Simulation summary

crystal & case & theory & remark & net Rh loading per cycle at T = 200 °C [atoms/nm²] \\
\hline
thermal ALD of Rh on Rh(111) from Rh(acac)(CO)2, then chd & doses: 10 Pa for 2 s then 100 Pa for 10 s, with 5 s purges, acac: acetylacetonate, chd: 1,3-cyclohexadiene & a mean-field microkinetic model on rev-vdW-DF2 (worse than guessing on published processes) & this model missed its lab check; the model has no sink for the precursor's carbon, so any that stays limits growth; self-limited growth, with solid C favoured & 0.49 \\